DFT results

CeNiAl3Si (space group #8) | PET-OMat-S (machine-learned potential) | isotropic aggregate VS: 3.518 km s⁻¹ | θD from elastic constants: 449.7 K
Pd5Au3 (space group #65) | PBEsol | isotropic aggregate VS: 1.805 km s⁻¹ | θD from elastic constants: 243.8 K
Cs3RbPd2Se4 (space group Cm) | r2SCAN | isotropic aggregate VS: 1.467 km s⁻¹ | θD from elastic constants: 154.2 K
Ca2Nb4Ir3Pt (space group #38) | r2SCAN | isotropic aggregate VS: 2.350 km s⁻¹ | θD from elastic constants: 285.7 K